cubic In3Se4 in P-43m, sulfur at the selenium position, 1-in-16 replacement
functional: HSE06
DOS within ~0.4 eV of EF: 0.293 states/eV per atom

tetragonal Hf2Au2In in P4_2/mnm
functional: r²SCAN
DOS within ~0.4 eV of EF: 0.507 states/eV per atom

Sc4Au2AgGa in R-3m, neutral Ag vacancy, 32-atom cell
functional: HSE06
DOS within ~0.4 eV of EF: 0.521 states/eV per atom

rhombohedral CoTeS2 in R-3m
functional: r²SCAN+rVV10
DOS within ~0.4 eV of EF: 0.409 states/eV per atom

tetragonal Nb4NiGa in P4/mcc
functional: r²SCAN+rVV10
DOS within ~0.4 eV of EF: 0.784 states/eV per atom

trigonal Zr6Al2P in P31m, neutral aluminum antisite on the phosphorus site, 54-atom simulation cell
functional: HSE06
DOS within ~0.4 eV of EF: 0.712 states/eV per atom

Bi5S7 in C2/m, neutral S vacancy (site 3 of 4), 36-atom cell
functional: PBEsol
DOS within ~0.4 eV of EF: 0.237 states/eV per atom

trigonal Mg3Y3AgCuZn in P3, aluminum at the zinc position, 1-in-6 replacement
functional: BEEF-vdW
DOS within ~0.4 eV of EF: 0.847 states/eV per atom

cubic ScHfIrPd in F-43m
functional: MS1
DOS within ~0.4 eV of EF: 0.604 states/eV per atom

trigonal TaPtS2Se2 in P3m1, neutral vacant tantalum site, 24-atom simulation cell
functional: r²SCAN+SOC
DOS within ~0.4 eV of EF: 0.278 states/eV per atom

Ta5Ru6Cu in Immm, neutral Ta vacancy (site 1 of 3), 24-atom cell
functional: PBEsol
DOS within ~0.4 eV of EF: 0.453 states/eV per atom

B1 YP, neutral native yttrium interstitial, 32-atom simulation cell
functional: r²SCAN
DOS within ~0.4 eV of EF: 0.217 states/eV per atom

Ca3Ga4Al2 in C2/m, neutral Ca vacancy (12-fold site), 27-atom cell
functional: r²SCAN
DOS within ~0.4 eV of EF: 0.342 states/eV per atom

tetragonal Sr3Ta2O7 in I4/mmm, neutral vacant oxygen site (site 3 of 3), 24-atom simulation cell
functional: r²SCAN
DOS within ~0.4 eV of EF: 0.293 states/eV per atom

tetragonal Sr2PdGa10 in I4/mmm, barium at the strontium position, 1-in-4 replacement
functional: HSE06
DOS within ~0.4 eV of EF: 0.236 states/eV per atom

A15 V3Pt in Pm-3n
functional: r²SCAN+SOC
DOS within ~0.4 eV of EF: 1.137 states/eV per atom